First-principles data

With RPA@PBEsol, we obtain for TiB₄ (space group Immm) (remark: doubtful: it includes the strain energy of another functional's geometry) a formation energy per atom of -0.22 eV per atom.
Calculations on C₆H₁₄CuN₄O₁₂ (space group P1̄) with r2SCAN+D3(BJ) yield a formation energy per atom of -0.87 eV per atom.
With HSE06, we obtain for Ba₂Pd₄AuSb₃ (space group P4̄m2) a formation energy per atom of -0.88 eV per atom.
Calculations on Ir₂Ni₄In₂C (space group P4/mmm) with PBEsol yield a formation energy per atom of -0.10 eV per atom.